crystal  symmetry  system  functional  Bader charge on Ca at the saddle point [e]  Ca magnetic moment at the saddle point [Bohr magnetons]  relaxation volume at the saddle point [Å3]  minimum Ca-B distance at the transition state [angstrom]  minimum Ca-Zr distance at the transition state [angstrom]
ZrB2  P6/mmm  Ca migration by the vacancy mechanism, on Zr's site, paired with a vacancy of Zr  DFT-r2SCAN  1.14  0  5.0  2.53  2.64